Computed values

[RPBE] Zr5Te4 (I4/m), (110) surface (remark: on (110), next to Zr): Ea(NH3(g) dissociative adsorption, RPBE) = 0.78 eV, ΔE‡(NH3* dissociation, RPBE) = 1.44 eV, NH3 dissociation TS energy (RPBE) = 0.778 eV, RPBE energy of NH3 fragments coadsorbed on neighboring sites = -0.33 eV
[RPBE] MgTi3Co4 (#166), (0001) slab (remark: on the Co side of (0001), with the saddle 0.14 eV below the gas): Ea(NH3(g) dissociative adsorption, RPBE) = 0.00 eV